DFT results

compound; case; method; remark; theoretical band gap [eV]
SnS-type SnTe monolayer; subjected to -1% biaxial strain, after structural optimization of a polar input geometry; DFT-PBEsol; "not checked against measurements; it has no polar well"; 0.48
In-substituted perovskite SrTiO3 (1 In_Ti + 1 H_i per 8 f.u.); lowest-energy configuration found, zero stress, space group P1; DD-PBE0 on r2SCAN+rVV10 geometries; not checked against measurements; 3.68